| compound | space group | functional | valence-band separation E_v1 − E_v2 [eV] |
|---|---|---|---|
| C10H15NO | P21 | r²SCAN+rVV10 | 0.00 |
| SrGeF | R-3m | r2SCAN | 0.45 |